Relaxed structures from a DFT study of these cases:
- (2,4-dimethylpentadienyl)(ethylcyclopentadienyl)ruthenium adsorbed on amorphous WO3 with 4.1 OH per nm² (a model of tungsten's native oxide)
- the reaction O-H* + Ru(EtCp)(dmpd) → O-Ru(EtCp)* + Hdmpd (Ru(EtCp)(dmpd) = (2,4-dimethylpentadienyl)(ethylcyclopentadienyl)ruthenium) on amorphous WO3 with 4.1 OH per nm² (a model of tungsten's native oxide)
- the reaction O-H* + Ru(EtCp)(dmpd) → O-Ru(dmpd)* + EtCpH (Ru(EtCp)(dmpd) = (2,4-dimethylpentadienyl)(ethylcyclopentadienyl)ruthenium) on amorphous WO3 with 4.1 OH per nm² (a model of tungsten's native oxide)
- the reaction Ru(EtCp)(dmpd) → C14H19Ru* + H* (by C-H scission; Ru(EtCp)(dmpd) = (2,4-dimethylpentadienyl)(ethylcyclopentadienyl)ruthenium) on amorphous WO3 with 4.1 OH per nm² (a model of tungsten's native oxide)

They can include metastable forms and reference structures, such as a clean host or a free molecule. Learned potentials proposed many of the starting structures, and made any amorphous part.

A slab (C14H26O75RuW24), relaxed in r2SCAN+rVV10 with the first 41 atoms held:
140
Lattice="13 0 0 -6.5 11.2583 0 0 0 32.5" pbc="T T F"
O 9.265 6.312 6
O 4.03 7.802 6.834
O 5.082 1.396 6.901
O 6.802 7.093 6.996
W 8.525 6.497 7.505
O 9.619 2.319 7.848
W 5.19 7.299 7.954
O -4.59 11.031 8.09
O 8.461 4.839 8.161
O -3.351 7.589 8.39
W 5.209 1.922 8.495
O -0.436 8.037 8.542
O 4.078 3.421 8.591
O 6.772 2.964 8.651
O 0 2.267 8.779
O 4.562 5.848 8.786
O 1.914 5.646 9.039
W 8.707 3.062 9.056
O 5.324 8.605 9.173
O 6.236 0.538 9.312
O -2.498 9.728 9.434
O 3.776 1.086 9.534
O 7.17 6.813 9.628
W -1.751 8.041 9.59
W 3.144 4.679 9.686
W -3.952 10.958 9.659
O -5.116 9.355 10.006
O -2.032 6.262 10.066
O 8.383 1.628 10.191
O 9.856 3.882 10.182
O 2.038 3.284 10.321
W 0.402 2.379 10.408
O 1.269 0.734 10.642
W 6.707 8.163 10.662
O -0.513 4.042 10.75
W 7.045 0.512 11.014
O 11.819 1.503 11.228
O 2.555 7.682 11.188
O 1.342 10.29 11.179
O 3.686 5.254 11.292
O -0.996 8.367 11.286
O 5.692 9.827 11.336
W -1.93 4.936 11.466
O 5.268 7.291 11.639
O 5.371 0.188 11.74
O -3.505 10.404 11.777
O 9.239 5.737 12.002
O 7.739 7.867 12.194
W 5.118 11.238 12.226
O -0.996 6.115 12.442
W 3.58 7.037 12.365
O 7.24 1.661 12.521
O 3.242 1.698 12.639
O 3.465 10.968 12.723
O 10.638 3.765 12.801
W 3.879 0.152 12.945
O 0.617 2.844 12.913
W -0.71 8.174 13.166
O 1.005 8.697 13.345
W 8.76 6.781 13.365
O -2.708 7.687 13.416
O 2.38 5.99 13.472
O 3.573 8.438 13.583
O -1.386 9.703 13.651
O 6.102 11.256 13.68
O 7.237 5.864 14.04
O 4.653 5.837 14.113
O 5.299 0.913 14.245
W 6.794 1.88 14.335
O 8.615 2.873 14.341
O 6.07 3.463 14.404
O 7.945 0.009 14.45
W 2.407 9.772 14.452
O -3.721 10.912 14.517
W 0.701 3.251 14.593
O 9.668 5.463 14.601
O 10.9 1.779 14.789
O 2.582 3.492 14.787
W 10.129 3.691 14.753
O -0.537 7.196 14.82
O 8.211 8.188 14.839
O -0.936 4.05 14.865
W 3.085 5.309 15.115
H -1.359 6.77 15.108
H 0.482 5.845 15.349
O 3.97 10.439 15.336
O 1.09 5.082 15.515
W 6.098 5.475 15.469
O 0.409 1.772 15.551
W -4.649 9.789 15.604
W 11.76 0.481 15.715
O 1.797 8.994 15.861
O 6.722 10.443 16.097
O 7.121 1.796 16.236
O 4.446 4.686 16.203
O 2.879 6.745 16.226
H 2.281 7.542 16.206
O 6.12 6.952 16.303
H 7.71 1.12 16.586
H 7.28 3.527 16.617
O 9.988 3.616 16.573
O 7.179 4.505 16.629
H -1.226 5.55 16.735
H -2.454 6.873 16.983
O -3.743 9.575 17.03
O 11.372 0.872 17.321
H -0.51 4.003 17.429
H 10.327 4.096 17.4
C -1.681 6.246 17.424
H -0.341 8.891 18.039
C -0.898 6.877 18.439
H -2.036 8.697 18.45
C -0.685 3.859 18.488
H 8.149 6.054 18.58
C -1.033 8.35 18.694
H -0.787 2.814 18.762
H 8.647 3.437 18.912
Ru -2.109 5.285 19.301
C -0.068 6.116 19.313
C -0.03 4.696 19.438
C 8.705 5.62 19.398
C 8.992 4.232 19.555
H -0.802 8.613 19.728
H 0.398 6.675 20.12
H 1.657 3.838 20.43
C 9.297 6.323 20.483
H -3.739 7.393 20.626
C 0.622 4.11 20.659
C 9.774 4.087 20.748
H 0.108 3.198 20.966
H 10.141 3.156 21.154
C -3.039 5.38 21.33
H 0.634 4.809 21.496
H -0.99 7.182 21.939
C -2.357 5.656 22.634
H -2.472 7.827 22.641
C -1.724 7.038 22.733
H -1.604 4.883 22.804
H -3.095 5.539 23.437
H -1.224 7.167 23.694

A slab (C14H26O75RuW24), relaxed in r2SCAN+rVV10 with the first 41 atoms held:
140
Lattice="13 0 0 -6.5 11.2583 0 0 0 32.5" pbc="T T F"
O 9.265 6.312 6
O 4.03 7.802 6.834
O 5.082 1.396 6.901
O 6.802 7.093 6.996
W 8.525 6.497 7.505
O 9.619 2.319 7.848
W 5.19 7.299 7.954
O -4.59 11.031 8.09
O 8.461 4.839 8.161
O -3.351 7.589 8.39
W 5.209 1.922 8.495
O -0.436 8.037 8.542
O 4.078 3.421 8.591
O 6.772 2.964 8.651
O 0 2.267 8.779
O 4.562 5.848 8.786
O 1.914 5.646 9.039
W 8.707 3.062 9.056
O 5.324 8.605 9.173
O 6.236 0.538 9.312
O -2.498 9.728 9.434
O 3.776 1.086 9.534
O 7.17 6.813 9.628
W -1.751 8.041 9.59
W 3.144 4.679 9.686
W -3.952 10.958 9.659
O -5.116 9.355 10.006
O -2.032 6.262 10.066
O 8.383 1.628 10.191
O 9.856 3.882 10.182
O 2.038 3.284 10.321
W 0.402 2.379 10.408
O 1.269 0.734 10.642
W 6.707 8.163 10.662
O -0.513 4.042 10.75
W 7.045 0.512 11.014
O 11.819 1.503 11.228
O 2.555 7.682 11.188
O 1.342 10.29 11.179
O 3.686 5.254 11.292
O -0.996 8.367 11.286
O 5.701 9.837 11.328
W -1.934 4.934 11.451
O 5.276 7.298 11.643
O 5.378 0.184 11.758
O -3.506 10.409 11.796
O 9.245 5.737 12.03
O 7.762 7.873 12.175
W 5.145 11.239 12.238
O -1.011 6.11 12.443
W 3.58 7.039 12.365
O 7.244 1.677 12.497
O 3.269 1.699 12.65
O 3.495 10.96 12.722
O 10.619 3.739 12.777
O 0.637 2.814 12.864
W 3.89 0.148 12.961
W -0.716 8.154 13.181
W 8.739 6.806 13.362
O 1 8.653 13.365
O 2.367 6.004 13.468
O -2.718 7.686 13.461
O 3.579 8.443 13.576
O -1.373 9.695 13.657
O 6.142 11.208 13.694
O 7.259 5.864 14.045
O 4.654 5.857 14.097
O 5.325 0.932 14.276
W 6.807 1.924 14.317
O 6.07 3.505 14.306
O 8.626 2.89 14.359
O 1.432 11.237 14.382
W 0.719 3.256 14.541
W 2.402 9.769 14.452
O -3.694 10.93 14.549
O 10.958 1.772 14.663
O 2.599 3.51 14.703
W 10.162 3.712 14.708
O 9.684 5.455 14.655
O 8.108 8.256 14.749
O -0.901 4.092 14.766
O -0.573 7.163 14.841
H -1.389 6.683 15.05
W 3.088 5.315 15.096
O 3.972 10.463 15.343
H 0.487 5.792 15.442
O 0.432 1.794 15.516
W 6.097 5.459 15.462
O 1.113 5.042 15.566
W -4.684 9.81 15.592
W 11.757 0.502 15.671
O 1.802 9.009 15.874
O 7.158 1.817 16.195
O 4.446 4.669 16.17
O 2.888 6.752 16.209
H 2.303 7.56 16.207
O 6.715 10.509 16.167
O 6.113 6.936 16.295
H 3.797 1.637 16.631
H 7.229 3.484 16.627
O 10.183 3.508 16.554
O 7.154 4.471 16.613
H 4.911 0.221 16.824
H 6.713 1.163 16.77
O -3.766 9.446 16.97
H 10.517 2.74 17.059
O 11.318 1.063 17.231
H 2.37 2.394 17.436
C 3.379 2.009 17.559
C -1.278 11.199 17.822
H -0.98 10.157 17.895
C 4.182 2.715 18.504
H 4.138 4.85 18.648
C 5.881 0.828 18.736
H 0.655 2.439 18.733
C 5.41 2.16 18.973
H -5.439 10.951 19.002
H 7.977 0.507 19.074
H 2.617 4.072 19.065
C 3.701 3.984 19.152
Ru 3.803 0.731 19.269
H -3.485 9.179 19.423
C 7.022 0.327 19.582
H -0.536 1.465 19.579
C 0.146 2.308 19.69
H 0.438 10.509 19.736
C -4.646 11.052 19.728
H 5.921 2.712 19.758
H -0.456 3.199 19.879
C -3.618 10.101 19.965
H 3.973 4.033 20.208
H 7.057 0.821 20.553
C 2.051 0.907 20.615
C 1.138 2.076 20.823
H 1.739 2.973 20.995
C -2.771 10.606 20.995
C 3.222 0.621 21.39
H -1.9 10.111 21.398
H 0.58 1.91 21.753
H 3.627 1.254 22.166

A slab (C14H26O75RuW24), relaxed in r2SCAN+rVV10 with the first 41 atoms held:
140
Lattice="13 0 0 -6.5 11.2583 0 0 0 32.5" pbc="T T F"
O 9.265 6.312 6
O 4.03 7.802 6.834
O 5.082 1.396 6.901
O 6.802 7.093 6.996
W 8.525 6.497 7.505
O 9.619 2.319 7.848
W 5.19 7.299 7.954
O -4.59 11.031 8.09
O 8.461 4.839 8.161
O -3.351 7.589 8.39
W 5.209 1.922 8.495
O -0.436 8.037 8.542
O 4.078 3.421 8.591
O 6.772 2.964 8.651
O 0 2.267 8.779
O 4.562 5.848 8.786
O 1.914 5.646 9.039
W 8.707 3.062 9.056
O 5.324 8.605 9.173
O 6.236 0.538 9.312
O -2.498 9.728 9.434
O 3.776 1.086 9.534
O 7.17 6.813 9.628
W -1.751 8.041 9.59
W 3.144 4.679 9.686
W -3.952 10.958 9.659
O -5.116 9.355 10.006
O -2.032 6.262 10.066
O 8.383 1.628 10.191
O 9.856 3.882 10.182
O 2.038 3.284 10.321
W 0.402 2.379 10.408
O 1.269 0.734 10.642
W 6.707 8.163 10.662
O -0.513 4.042 10.75
W 7.045 0.512 11.014
O 11.819 1.503 11.228
O 2.555 7.682 11.188
O 1.342 10.29 11.179
O 3.686 5.254 11.292
O -0.996 8.367 11.286
O 5.689 9.835 11.32
W -1.928 4.937 11.448
O 5.277 7.292 11.643
O 5.375 0.172 11.743
O -3.505 10.398 11.778
O 9.243 5.729 12.04
O 7.747 7.878 12.203
W 5.134 11.238 12.227
O -1.001 6.111 12.441
W 3.582 7.026 12.356
O 7.229 1.668 12.513
O 3.254 1.699 12.621
O 3.479 10.958 12.723
O 10.643 3.735 12.778
W 3.881 0.152 12.94
O 0.64 2.853 12.882
W -0.719 8.156 13.173
W 8.738 6.802 13.373
O -2.711 7.674 13.439
O 0.998 8.673 13.357
O 2.389 6 13.485
O 3.587 8.44 13.568
O -1.389 9.687 13.662
O 6.143 11.213 13.669
O 4.669 5.836 14.125
O 7.252 5.863 14.065
O 5.302 0.912 14.241
W 6.797 1.881 14.333
O 8.615 2.883 14.31
O 6.076 3.465 14.415
W 2.422 9.775 14.417
O 1.437 11.256 14.424
O -3.736 10.929 14.504
O 10.958 1.761 14.636
W 0.717 3.268 14.563
W 10.145 3.694 14.685
O 9.682 5.443 14.656
O 2.601 3.506 14.764
O -0.911 4.076 14.819
O -0.567 7.16 14.835
O 8.206 8.205 14.852
W 3.104 5.314 15.123
H -1.383 6.683 15.051
O 3.98 10.468 15.324
H 0.49 5.83 15.367
O 0.435 1.783 15.511
O 1.109 5.078 15.54
W 6.109 5.461 15.499
W -4.673 9.822 15.599
W 11.766 0.506 15.655
O 1.864 8.996 15.844
O 6.696 10.481 16.119
O 7.13 1.772 16.226
O 4.457 4.676 16.218
O 2.907 6.748 16.239
H 2.36 7.585 16.192
O 6.12 6.943 16.322
O 10.115 3.444 16.527
H 7.568 1.004 16.605
O 7.208 4.501 16.64
H -1.149 9.04 16.626
H 7.33 3.528 16.656
H 10.528 2.716 17.034
O -3.758 9.653 17.017
H -2.422 5.99 17.117
O 11.324 1.069 17.214
H 0.549 7.109 17.47
C -0.73 8.946 17.615
H -0.727 4.63 17.993
C -2.799 6.299 18.088
H 9.145 6.531 18.076
C 0.167 7.926 18.064
C -0.979 9.809 18.716
H -1.651 10.654 18.707
H 3.192 7.842 18.926
C -1.159 4.57 18.993
H -1.641 3.591 19.084
C -2.171 5.666 19.2
Ru -1.676 7.767 19.214
H -4.407 7.787 19.299
C 0.493 8.166 19.436
H -0.353 4.611 19.728
C -0.223 9.34 19.833
H 1.468 6.359 19.976
C 2.924 7.951 19.978
C -3.671 8.193 19.977
C 1.511 7.42 20.236
H 2.992 9.011 20.233
H -3.897 9.203 20.307
C -2.339 6.16 20.53
H 3.661 7.409 20.573
H -0.197 9.788 20.816
C -2.967 7.385 20.912
H -1.73 5.68 21.293
H 1.268 7.497 21.3
C -2.707 7.89 22.307
H -2.693 8.98 22.321
H -1.762 7.523 22.709
H -3.51 7.567 22.976

A slab (H6O75W24), relaxed in r2SCAN+rVV10 with the first 41 atoms held:
105
Lattice="13 0 0 -6.5 11.2583 0 0 0 32.5" pbc="T T F"
O 9.265 6.312 6
O 4.03 7.802 6.834
O 5.082 1.396 6.901
O 6.802 7.093 6.996
W 8.525 6.497 7.505
O 9.619 2.319 7.848
W 5.19 7.299 7.954
O -4.59 11.031 8.09
O 8.461 4.839 8.161
O -3.351 7.589 8.39
W 5.209 1.922 8.495
O -0.436 8.037 8.542
O 4.078 3.421 8.591
O 6.772 2.964 8.651
O 0 2.267 8.779
O 4.562 5.848 8.786
O 1.914 5.646 9.039
W 8.707 3.062 9.056
O 5.324 8.605 9.173
O 6.236 0.538 9.312
O -2.498 9.728 9.434
O 3.776 1.086 9.534
O 7.17 6.813 9.628
W -1.751 8.041 9.59
W 3.144 4.679 9.686
W -3.952 10.958 9.659
O -5.116 9.355 10.006
O -2.032 6.262 10.066
O 8.383 1.628 10.191
O 9.856 3.882 10.182
O 2.038 3.284 10.321
W 0.402 2.379 10.408
O 1.269 0.734 10.642
W 6.707 8.163 10.662
O -0.513 4.042 10.75
W 7.045 0.512 11.014
O 11.819 1.503 11.228
O 2.555 7.682 11.188
O 1.342 10.29 11.179
O 3.686 5.254 11.292
O -0.996 8.367 11.286
O 5.691 9.834 11.316
W -1.931 4.936 11.452
O 5.275 7.297 11.644
O 5.377 0.18 11.741
O -3.501 10.406 11.773
O 9.243 5.731 12.031
O 7.752 7.878 12.193
W 5.132 11.235 12.226
O -1.004 6.109 12.441
W 3.577 7.036 12.367
O 7.246 1.667 12.514
O 3.259 1.702 12.621
O 3.481 10.957 12.721
O 10.632 3.735 12.773
W 3.882 0.154 12.945
O 0.647 2.828 12.852
W -0.717 8.16 13.179
W 8.741 6.801 13.368
O -2.711 7.678 13.433
O 0.998 8.68 13.368
O 2.379 5.997 13.467
O 3.576 8.441 13.582
O -1.389 9.694 13.65
O 6.136 11.207 13.672
O 7.254 5.862 14.05
O 4.663 5.835 14.106
O 5.31 0.917 14.234
W 6.804 1.888 14.33
O 8.629 2.888 14.329
O 7.95 0.008 14.433
O 6.079 3.469 14.395
W 0.726 3.255 14.533
W 2.41 9.773 14.451
O -3.727 10.928 14.508
O 9.688 5.449 14.645
O 10.956 1.763 14.654
O 2.609 3.503 14.716
W 10.158 3.702 14.696
O -0.897 4.075 14.774
O -0.571 7.169 14.835
O 8.19 8.212 14.824
W 3.1 5.306 15.109
H -1.385 6.689 15.054
O 3.977 10.461 15.34
H 0.494 5.797 15.42
O 0.44 1.78 15.49
O 1.119 5.046 15.545
W 6.103 5.47 15.482
W -4.662 9.812 15.6
W 11.771 0.501 15.661
O 1.814 9.014 15.872
O 6.715 10.488 16.126
O 7.131 1.797 16.223
O 4.452 4.679 16.202
O 2.891 6.758 16.193
H 2.292 7.551 16.221
O 6.106 6.96 16.287
O 10.161 3.489 16.541
H 7.641 1.075 16.605
O 7.195 4.512 16.626
H 7.299 3.535 16.651
O -3.737 9.591 17.002
H 10.563 2.769 17.065
O 11.342 1.067 17.219

A slab (C7H14O75RuW24), relaxed in r2SCAN+rVV10 with the first 41 atoms held:
121
Lattice="13 0 0 -6.5 11.2583 0 0 0 32.5" pbc="T T F"
O 9.265 6.312 6
O 4.03 7.802 6.834
O 5.082 1.396 6.901
O 6.802 7.093 6.996
W 8.525 6.497 7.505
O 9.619 2.319 7.848
W 5.19 7.299 7.954
O -4.59 11.031 8.09
O 8.461 4.839 8.161
O -3.351 7.589 8.39
W 5.209 1.922 8.495
O -0.436 8.037 8.542
O 4.078 3.421 8.591
O 6.772 2.964 8.651
O 0 2.267 8.779
O 4.562 5.848 8.786
O 1.914 5.646 9.039
W 8.707 3.062 9.056
O 5.324 8.605 9.173
O 6.236 0.538 9.312
O -2.498 9.728 9.434
O 3.776 1.086 9.534
O 7.17 6.813 9.628
W -1.751 8.041 9.59
W 3.144 4.679 9.686
W -3.952 10.958 9.659
O -5.116 9.355 10.006
O -2.032 6.262 10.066
O 8.383 1.628 10.191
O 9.856 3.882 10.182
O 2.038 3.284 10.321
W 0.402 2.379 10.408
O 1.269 0.734 10.642
W 6.707 8.163 10.662
O -0.513 4.042 10.75
W 7.045 0.512 11.014
O 11.819 1.503 11.228
O 2.555 7.682 11.188
O 1.342 10.29 11.179
O 3.686 5.254 11.292
O -0.996 8.367 11.286
O 5.697 9.823 11.373
W -1.935 4.925 11.476
O 5.247 7.287 11.63
O 5.368 0.192 11.738
O -3.506 10.408 11.781
O 9.214 5.731 11.951
O 7.695 7.844 12.199
W 5.102 11.246 12.231
O -1.004 6.121 12.447
W 3.579 7.036 12.361
O 7.237 1.66 12.519
O 3.238 1.691 12.671
O 3.447 10.982 12.727
O 10.641 3.776 12.802
W 3.887 0.143 12.951
O 0.592 2.857 12.964
W -0.723 8.166 13.164
W 8.792 6.758 13.344
O -2.74 7.75 13.298
O 1.001 8.671 13.379
O 2.381 5.982 13.491
O 3.57 8.439 13.585
O 12.55 0.071 13.703
O -1.365 9.71 13.656
O 7.242 5.831 14.039
O 4.649 5.849 14.121
O 5.315 0.922 14.244
W 6.818 1.879 14.335
O 8.615 2.869 14.31
O 6.085 3.466 14.437
O 7.942 0.008 14.468
O 9.71 5.527 14.536
W 2.404 9.767 14.455
O -3.698 10.888 14.531
W 0.674 3.256 14.643
O 2.557 3.496 14.829
W 10.115 3.688 14.822
O -0.669 7.162 14.818
O 8.234 8.162 14.842
O -0.957 4.059 14.928
H -1.447 6.588 14.925
O 10.852 1.82 14.981
W 3.067 5.311 15.129
O 3.972 10.444 15.336
W 6.085 5.463 15.422
H 0.451 5.842 15.404
O 0.384 1.771 15.599
O 1.074 5.093 15.558
W -4.627 9.758 15.607
W 11.764 0.46 15.777
O 1.82 8.989 15.874
O 6.734 10.413 16.072
O 4.444 4.677 16.194
H 2.312 7.56 16.214
O 7.113 1.813 16.251
O 2.888 6.743 16.25
O 6.142 6.923 16.285
H 7.668 1.128 16.638
H 7.188 3.474 16.599
O 9.796 3.87 16.553
O 7.181 4.467 16.683
O -3.736 9.541 17.044
O 11.424 0.745 17.414
Ru 8.847 4.954 17.962
H -3.177 7.594 18.282
H 7.155 8.05 18.346
C -3.472 6.726 18.856
H -1.574 5.536 19.028
H 6.109 6.837 19.049
C -2.626 5.638 19.246
C 7.026 7.407 19.218
C 8.186 6.476 19.322
C 9.547 4.675 19.905
C 8.205 5.201 19.959
H 9.867 3.712 20.276
H 7.346 4.695 20.375
H 6.051 8.953 20.385
C 6.891 8.263 20.48
H 7.795 8.851 20.649
H 6.726 7.639 21.359

A slab (C7H14O75RuW24), relaxed in r2SCAN+rVV10 with the first 41 atoms held:
121
Lattice="13 0 0 -6.5 11.2583 0 0 0 32.5" pbc="T T F"
O 9.265 6.312 6
O 4.03 7.802 6.834
O 5.082 1.396 6.901
O 6.802 7.093 6.996
W 8.525 6.497 7.505
O 9.619 2.319 7.848
W 5.19 7.299 7.954
O -4.59 11.031 8.09
O 8.461 4.839 8.161
O -3.351 7.589 8.39
W 5.209 1.922 8.495
O -0.436 8.037 8.542
O 4.078 3.421 8.591
O 6.772 2.964 8.651
O 0 2.267 8.779
O 4.562 5.848 8.786
O 1.914 5.646 9.039
W 8.707 3.062 9.056
O 5.324 8.605 9.173
O 6.236 0.538 9.312
O -2.498 9.728 9.434
O 3.776 1.086 9.534
O 7.17 6.813 9.628
W -1.751 8.041 9.59
W 3.144 4.679 9.686
W -3.952 10.958 9.659
O -5.116 9.355 10.006
O -2.032 6.262 10.066
O 8.383 1.628 10.191
O 9.856 3.882 10.182
O 2.038 3.284 10.321
W 0.402 2.379 10.408
O 1.269 0.734 10.642
W 6.707 8.163 10.662
O -0.513 4.042 10.75
W 7.045 0.512 11.014
O 11.819 1.503 11.228
O 2.555 7.682 11.188
O 1.342 10.29 11.179
O 3.686 5.254 11.292
O -0.996 8.367 11.286
O 5.695 9.823 11.369
W -1.936 4.925 11.476
O 5.247 7.287 11.632
O 5.37 0.189 11.738
O -3.506 10.41 11.779
O 9.211 5.73 11.957
O 7.696 7.845 12.199
W 5.102 11.245 12.229
O -1.005 6.121 12.448
W 3.579 7.036 12.361
O 7.234 1.664 12.515
O 3.244 1.698 12.658
O 3.447 10.982 12.727
O 10.639 3.775 12.8
W 3.886 0.149 12.947
O 0.594 2.854 12.959
W -0.725 8.167 13.164
W 8.79 6.758 13.348
O -2.741 7.748 13.302
O 0.998 8.671 13.38
O 2.38 5.981 13.491
O 3.568 8.44 13.583
O 12.554 0.063 13.7
O -1.37 9.71 13.656
O 7.233 5.848 14.048
O 4.648 5.86 14.13
O 5.313 0.924 14.242
W 6.815 1.883 14.33
O 8.612 2.868 14.311
O 6.08 3.469 14.43
O 7.939 0.009 14.464
O 9.701 5.522 14.543
W 2.401 9.768 14.453
O -3.707 10.902 14.521
W 0.674 3.256 14.638
O 2.557 3.498 14.824
W 10.117 3.681 14.823
O -0.673 7.162 14.82
O 8.238 8.168 14.849
O -0.956 4.061 14.92
H -1.447 6.582 14.92
O 10.857 1.817 14.959
W 3.064 5.313 15.131
O 3.97 10.445 15.334
W 6.081 5.463 15.43
H 0.449 5.84 15.411
O 0.384 1.771 15.594
O 1.074 5.091 15.56
W -4.627 9.771 15.602
W 11.764 0.46 15.771
O 1.819 8.989 15.874
O 6.731 10.416 16.074
O 7.116 1.818 16.247
O 4.44 4.672 16.196
H 2.312 7.564 16.216
O 2.883 6.743 16.252
O 6.142 6.902 16.33
H 7.708 1.16 16.626
H 7.213 3.454 16.579
O 9.812 3.842 16.559
O 7.192 4.449 16.656
O -3.729 9.568 17.035
O 11.415 0.76 17.403
Ru 8.856 5.092 17.838
H -2.512 7.42 18.031
H 7.824 7.713 18.295
C -3.155 6.778 18.614
C 8.421 6.945 18.763
H 5.85 6.039 19.139
C -2.764 5.618 19.347
H -1.767 5.212 19.419
C 7.915 5.883 19.564
C 9.043 5.046 19.908
C 6.49 5.657 19.939
H 6.303 4.582 20.01
H 8.987 4.131 20.48
H 6.294 7.417 21.194
C 6.138 6.34 21.263
H 5.094 6.162 21.522
H 6.76 5.962 22.076

A slab (C7H16O75RuW24), relaxed in r2SCAN+rVV10 with the first 41 atoms held:
123
Lattice="13 0 0 -6.5 11.2583 0 0 0 32.5" pbc="T T F"
O 9.265 6.312 6
O 4.03 7.802 6.834
O 5.082 1.396 6.901
O 6.802 7.093 6.996
W 8.525 6.497 7.505
O 9.619 2.319 7.848
W 5.19 7.299 7.954
O -4.59 11.031 8.09
O 8.461 4.839 8.161
O -3.351 7.589 8.39
W 5.209 1.922 8.495
O -0.436 8.037 8.542
O 4.078 3.421 8.591
O 6.772 2.964 8.651
O 0 2.267 8.779
O 4.562 5.848 8.786
O 1.914 5.646 9.039
W 8.707 3.062 9.056
O 5.324 8.605 9.173
O 6.236 0.538 9.312
O -2.498 9.728 9.434
O 3.776 1.086 9.534
O 7.17 6.813 9.628
W -1.751 8.041 9.59
W 3.144 4.679 9.686
W -3.952 10.958 9.659
O -5.116 9.355 10.006
O -2.032 6.262 10.066
O 8.383 1.628 10.191
O 9.856 3.882 10.182
O 2.038 3.284 10.321
W 0.402 2.379 10.408
O 1.269 0.734 10.642
W 6.707 8.163 10.662
O -0.513 4.042 10.75
W 7.045 0.512 11.014
O 11.819 1.503 11.228
O 2.555 7.682 11.188
O 1.342 10.29 11.179
O 3.686 5.254 11.292
O -0.996 8.367 11.286
O 5.687 9.852 11.322
W -1.937 4.924 11.459
O 5.258 7.303 11.639
O 5.374 0.177 11.738
O -3.504 10.403 11.776
O 9.217 5.74 11.993
O 7.721 7.861 12.195
W 5.123 11.243 12.236
O -1.013 6.114 12.447
W 3.577 7.033 12.364
O 7.234 1.666 12.516
O 3.254 1.699 12.627
O 3.472 10.944 12.716
O 10.617 3.745 12.752
W 3.882 0.152 12.944
O 0.652 2.818 12.853
W -0.742 8.146 13.169
W 8.753 6.767 13.368
O -2.727 7.698 13.394
O 0.991 8.662 13.38
O 2.373 5.997 13.481
O 3.572 8.438 13.588
O -1.385 9.69 13.649
O 6.133 11.183 13.694
O 7.231 5.858 14.047
O 4.653 5.843 14.119
O 5.304 0.911 14.232
W 6.795 1.893 14.333
O 8.607 2.857 14.359
O 6.06 3.47 14.402
W 2.362 9.743 14.429
O 1.431 11.252 14.428
W 0.711 3.26 14.53
O -3.727 10.92 14.514
O 10.974 1.735 14.56
O 9.672 5.472 14.606
O 2.597 3.508 14.738
W 10.138 3.681 14.741
O -0.91 4.078 14.758
O -0.616 7.149 14.83
O 8.186 8.211 14.823
H -1.403 6.598 14.975
W 3.089 5.309 15.115
O 3.956 10.463 15.343
H 0.479 5.804 15.402
O 0.438 1.789 15.494
W 6.1 5.47 15.48
W 11.754 0.474 15.595
O 1.099 5.054 15.558
W -4.669 9.806 15.597
O 1.81 9.011 15.882
O 6.706 10.49 16.121
O 7.084 1.777 16.236
O 4.444 4.681 16.209
O 2.878 6.744 16.235
H 2.295 7.549 16.217
O 6.115 6.95 16.306
O 10.19 3.486 16.498
H 7.589 1.047 16.608
H 7.285 3.524 16.631
O 7.196 4.503 16.631
O -3.755 9.582 17.012
O 11.353 1.104 17.183
H -1.274 6.432 17.401
H -2.991 5.992 17.533
H 1.747 3.327 17.824
Ru -1.632 2.968 18.073
C -2.068 6.152 18.095
H 0.314 5.064 18.271
H 1.485 1.696 18.469
C 1.462 2.759 18.712
H -2.239 7 18.763
C -0.369 4.471 18.875
C -1.718 4.928 18.893
H 9.247 4.327 19.091
C 0.111 3.16 19.236
C 10.253 4.088 19.429
H 2.223 2.938 19.478
H -0.395 1.185 19.835
C -0.741 2.214 19.861
H 10.294 3.7 20.439
H -1.345 2.455 20.725
